First-principles data

formula & case & functional & remark & ZPVE correction to the adsorption energy before reaction [eV] \\
\hline
amorphous SiO2 with 4.1 F per nm² & ligand transfer F* + Ga(NMe2)3 → NMe2* + GaF(NMe2)2, which hands NMe2 to a top Si atom (originally bonded to 3 O and 1 F), 1.45 nm² cell & r²SCAN+rVV10 & one patch of a glass that a learned potential made; the surface is metastable, as it has a lower form & 0.04 \\